Computed values

* vacuum-separated ZrO2 (100) slab containing 8 cation planes and constructed from the tetragonal structure (space group P42/nmc), hkl in the 3.6 × 3.6 × 5.2 Å cell setting, 3 HCl/37 Å² adsorbed on each face: r2SCAN+rVV10 (remark: not checked against measurements) spacing between cation layers 1 and 2 (counted from the surface, mean of both faces) 1.598 Å, spacing between cation layers 2 and 3 (counted from the surface, mean of both faces) 1.918 Å, spacing between cation layers 3 and 4 (counted from the surface, mean of both faces) 1.755 Å, spacing between cation layers 4 and 5 (counted from the surface, mean of both faces) 1.830 Å